Crystal; Space group; Method; Remark; Result
TlErCr2O8; P-3m1; HSE06; 4f levels left out; "calculated least direct gap 3.97 eV; calculated band gap with spin-orbit coupling 3.84 eV; calculated least direct gap with spin-orbit coupling 3.96 eV"
CuPt-ordered InAs0.5P0.5; R3m; r2SCAN+rVV10; -; "gap slope with pressure 84.1 meV/GPa; calculated gap slope with log volume -5.49 eV; calculated least direct gap slope with log volume -5.49 eV; hydrostatic bulk modulus 65.2 GPa"